{"compound": "Sn2S3Se", "space_group": "C2/m", "system": "sheet, 1 layer", "method": "r²SCAN+D3(BJ)", "average nearest-neighbor distance [Å]": 2.587, "thickness d from the bottommost to the topmost atom [Å]": 3.261, "lattice parameter along the a axis [Å]": 3.701, "b [Å]": 12.79}
{"compound": "aluminum indium gallium selenide AlInGa4Se6", "system": "two-dimensional (2D) nanosheet", "method": "GGA-PBE", "average nearest-neighbor distance [Å]": 2.492, "thickness d from the bottommost to the topmost atom [Å]": 4.935, "lattice parameter along the a axis [Å]": 6.678, "mean bond length at the Ga site for 4-fold coordination [Å]": 2.519, "mean bond length at the In site for 4-fold coordination [Å]": 2.657}
{"compound": "(110)-oriented NaCl-type NaBr surface", "system": "8.5 Å thick", "method": "GGA-PBE", "average nearest-neighbor distance [Å]": 2.886, "slab thickness between the outermost nuclei [Å]": 6.498, "smallest interatomic separation [Å]": 2.861}
{"compound": "(11-20)-oriented hcp Re surface", "space_group": "P63/mmc", "system": "6.9 Å thick", "method": "GGA-PBE", "average nearest-neighbor distance [Å]": 2.578, "slab thickness between the outermost nuclei [Å]": 5.280, "smallest interatomic separation [Å]": 2.561}